Simulation summary

When the etch step (*O)2SiF2 + H2O(g) → (*O)SiF2(OH) + *OH (H2O breaking the Si-O back bond; once the site has reacted with 1 HF) on a-SiO2 (1.4 free OH nm⁻²) (at the Si that starts bonded to F at 1.58, F at 1.58, O at 1.59 and O at 1.60 Å, whose 1.60 Å bond breaks, 1.45 nm² cell) is calculated with rev-vdW-DF2//r²SCAN+rVV10 (remark: r2SCAN+rVV10 missed its lab check on barriers; one patch of a glass that a learned potential made; one site of one small amorphous model; the surface is metastable, as it has a lower form), the forward barrier from the adsorbed state is 0.96 eV, the relative TS energy (separated reactants = 0) is 0.61 eV, the activation energy of the reverse reaction is 0.66 eV and the overall activation barrier ΔE‡ (largest uphill difference between any state and a subsequent one) is 0.96 eV.

We ran RPBE//r²SCAN+rVV10 on the etch step (*Si)2(*SiH)Si(OH) + H2O(g) + NH3(g) → (*Si)(*SiH)Si(OH)2 + *SiH + NH3(g) (H2O breaking the Si-Si back bond, with NH3 as the proton's relay) on Si(100)-2×1 with the dangling bond of every dimer atom saturated by one H (1.18 nm² cell) (remark: r2SCAN+rVV10 missed its lab check on barriers; a higher saddle may lie on the way; the saddle covers only a later part of the step) and found that its forward barrier from the adsorbed state is 1.70 eV and its relative TS energy (separated reactants = 0) is 1.42 eV.